Calculations on Ta2V3W (R-3m) (+1% isotropic strain within the (11-20) plane) with HISS+SOC yield a density of states within about 0.2 eV of the Fermi level of 0.241 states/eV per atom.